First-principles data

Calculations on rhombohedral B₂NP(112̄0) in R3m (t_film = 5.8 Å) with PBE yield a valence band maximum below the vacuum level of 5.38 eV.